Calculated properties

When the neutral copper interstitial in Lu2TaNbO8 (P2, #3) (simulation box of 24 atoms) is calculated with PBE, the total magnetization of the cell is 1.001 μB and the largest on-site spin moment is 0.614 μB. We ran LDA on YCI (C2/m) and found that its N(E) within ~0.2 eV of EF is 0.260 states/eV per atom. We ran HSEsol on a (100) slab of Ag2HgSiTe4 (I-42m, #121) (film thickness 15.7 Å) and found that its calculated band gap is 1.18 eV. We ran HSE06 on a (11-20) slab of PbCdSSe (R3m, #160) (film thickness 6.3 Å) and found that its calculated minimum vertical band gap is 2.470 eV. When a (001)-oriented slab of magnesium oxide (MgO) (about 8 Å thick, with zinc in place of the outermost magnesium) is calculated with PBEsol, the E_vac − E_VBM is 5.02 eV. We ran PBE on a (001) slab of copper diphosphide (CuP2) (P21/c, #14) (film thickness 13.9 Å) and found that its conduction band minimum below the vacuum level is 5.12 eV. We ran r²SCAN on lanthanum at the barium position in Ba3P (P-31m, #162) (1 in every 18 substituted) and found that its energy of substitution is 0.44 eV. When MoFeCuMg (P4mm, #99) is calculated with PBE, the N(E) within ~0.2 eV of EF is 0.654 states/eV per atom, the mean Fermi speed is 3.416 10⁵ m/s, the near-EF spin polarization is -31.69 % and the largest on-site spin moment is 2.415 μB. When hafnium at the scandium position in Sc4Ir7Si6 (Im-3m, #229) (1 in every 8 substituted) is calculated with rev-vdW-DF2 (remark: doubtful: it includes the strain energy of another functional's geometry), the energy of substitution is 0.08 eV. We ran PBEsol on aluminum at the sodium position in B1 sodium hydride (1 in every 16 substituted) (remark: doubtful) and found that its calculated widest band gap in the vicinity of the Fermi level is 1.407 eV. We ran PBEsol on hafnium at the yttrium position (10-fold site) in Y4As2S3 (P-6m2, #187) (1 in every 12 substituted) and found that its energy of substitution is 1.40 eV. When a (001) slab of Na2LiNi3O6 (P-1, #2) (film thickness 18.6 Å) is calculated with PBEsol, the E_vac − EF is 3.50 eV.